PBE+D3(BJ)+SOC run on Cu1 I1 (space group P3m1, No. 156), 2D slab, 3 layers finished: calculated band gap = 1.9 eV; vs experimental value: bulk Cu1 I1 (sphalerite, F-43m): band gap = 2.95 eV (298 K, direct)